DFT results

[HSE06] HfZrMoIr [F-43m, no. 216], neutral Ir vacancy, 32-atom cell, from the pure elements (remark: doubtful: it includes the strain energy of another functional's geometry): formation energy = 4.9 eV